Simulation summary

Compound	Space group	Case	Method	Remark	Result	measured
Al6CoNi3Ru2	P3m1	point defect Al_Ru× (next to 8 Al, 3 Ni and 3 Ru), simulation box of 48 atoms	DFT-HSE06	-	D(E) averaged from about 0.4 eV below to about 0.4 eV above EF 0.289 states/eV per atom	-
Cs4BeP2	R-3m	(11-20) surface, 9.0 Å film	DFT-r2SCAN	-	computed smallest direct gap 0.819 eV	-
AlCoCu6	R-3m	(11-20) face, film thickness 6.0 Å	HISS	doubtful: it includes the strain energy of another functional's geometry	E_surf 1.5 J m⁻²	-
Ga4La2PtZn3	P-4m2	-	DFT-r2SCAN	-	D(E) averaged from about 0.4 eV below to about 0.4 eV above EF 0.425 states/eV per atom	-
AlGaInP3	Cmc21	(110) face, film thickness 7.7 Å	PBEsol+D3(BJ)	doubtful: it includes the strain energy of another functional's geometry	E_surf 1.0 J m⁻²	-
MoPtTiV	F-43m	-	PET-MAD-S 1.6 (machine-learned potential)	-	atomic volume 15 Å³ per atom	-
Ga2In2SSe3	Pm	free-standing 2D crystal, N = 2 layers	DFT-r2SCAN	-	computed smallest direct gap 1.712 eV	-
In3SbTe6	P21/m	point defect Sn_Sb, 1 of 4 replaced	HSE06+D3(BJ)	-	computed energy of the lowest unoccupied state relative to the highest occupied state 0.000 eV	-
Cr3N2	C2/m	C substituting for N (site 2 of 3), 1 in 18	r²SCAN+rVV10	doubtful: it includes the strain energy of another functional's geometry	substitution energy 0.9 eV	-
GeO6Si2	C2/c	(010) face, film thickness 11.1 Å	HISS	doubtful: it includes the strain energy of another functional's geometry	E_surf 2.2 J m⁻²	-
AgBa2	P-3m1	(10-10) face, film thickness 16.4 Å	SevenNet-l3i5 (machine-learned potential)	-	E_surf 0.2 J m⁻²	-
AlHfNiPd	P-6m2	-	DFT (LDA)	doubtful: it includes the strain energy of another functional's geometry	formation energy -0.7 eV/atom	-
AuCs2P	Cmcm	-	PET-OMat-S+D3(BJ) (machine-learned potential)	-	atomic volume 34 Å³ per atom	-
MoSSe3W	-	point defect In_W in a sheet, 1 of 6 replaced	HSE06+SOC	doubtful	valence band maximum below the vacuum level 5.8 eV	-
AlCuRh2	Fm-3m	(110) face, film thickness 8.3 Å	rev-vdW-DF2	-	D(E) averaged from about 0.2 eV below to about 0.2 eV above EF 0.935 states/eV per atom	-
ReTe2	-	neutral Te vacancy (site 2 of 4) in a sheet, 36-atom cell, Te-rich	DFT-r2SCAN	-	formation energy 3.2 eV	-
CuRhSe4	P2/m	(100) face, film thickness 14.4 Å	DFT-HSE06	doubtful: it includes the strain energy of another functional's geometry	E_surf 0.5 J m⁻²	-
AlClS	P21/m	point defect Cl_i×, simulation box of 48 atoms	OFR2	doubtful	computed maximum bandgap in the neighbourhood of the Fermi energy 3.533 eV; computed energy of the lowest unoccupied state relative to the highest occupied state 0.000 eV	-
NiSiZr	Imm2	(100) face, film thickness 7.8 Å	DFT-r2SCAN	-	workfunction 4.3 eV	-
TiPt2Al4	R-3m	(11-20) surface, 10.7 Å film	MVS	-	D(E) averaged from about 0.2 eV below to about 0.2 eV above EF 0.395 states/eV per atom; spin polarisation in the vicinity of the Fermi level 7.48 %; max. atomic spin moment ms 0.629 Bohr magnetons	-
tetragonal HfO3Sr	-	-	DD-r²SCANH	-	computed maximum bandgap in the neighbourhood of the Fermi energy 6.548 eV; computed energy of the lowest unoccupied state relative to the highest occupied state 6.548 eV	HfO3Sr (cubic perovskite, Pm-3m): band gap 6.1 eV
Na4Lu4Se5S3	Cm	-	DFT-r2SCAN	-	mh* (harmonic average over directions) 0.455 mₑ; mixing enthalpy with respect to R-3m NaLuSe2 and R-3m NaLuS2 9.112 meV/atom	-
CoCu6	R-3	-	HSE12s	-	D(E) averaged from about 0.4 eV below to about 0.4 eV above EF 0.236 states/eV per atom; spin polarisation in the vicinity of the Fermi level -4.77 %; max. atomic spin moment ms 2.034 Bohr magnetons	-
CaZrV2O8	I-4m2	(100) surface, 3.5 Å film	HISS+SOC	-	computed energy gap 5.1 eV	-
AuMg3Pd2Sc3	P-62m	-	DFT (LDA)	-	D(E) averaged from about 0.2 eV below to about 0.2 eV above EF 0.899 states/eV per atom	-
BaF8Mo2	Immm	(010) face, film thickness 4.2 Å	r²SCAN+D3(BJ)	not the ground state	max. atomic spin moment ms 1.947 Bohr magnetons	-
BiInMgSn	-	thin film exposing the (110) face, thickness ≈ 7 Å, indices referred to the ordered cell, Pb substituted for the outermost In	DFT-HSE06	-	workfunction 4.0 eV	-
Ta2CoAl3	P63/mmc	(10-10) surface, 13.2 Å film	DFT-PBEsol	-	computed energy gap 0.0 eV	-
HfTi2VO8	Immm	(010) surface, 9.8 Å film	DFT-r2SCAN	-	net spin moment 0.1 μB per atom	-
FePt8	-	thin film exposing the (100) face, ~8 Å thick ({110} of the parent cubic lattice)	SCAN+rVV10	-	workfunction 5.3 eV	-
Ga6Tb	P4/nbm	point defect Si_Ga (5-fold site), 1 of 24 replaced	DFT-PBEsol	-	a-axis lattice constant 5.853 Å; lattice parameter c 7.512 Å; average distance from the impurity site to the 5 nearest atoms 2.562 Å; relative variation of the volume per atom -0.282 %	-
alpha-CuI2O6	-	point defect Mn_Cu, 1 of 4 replaced	BLYP	doubtful: the moment doesn't fit the electron count, so bands are partly filled on this k-mesh	total spin moment ms of the cell 5.538 Bohr magnetons; max. atomic spin moment ms 4.230 Bohr magnetons	-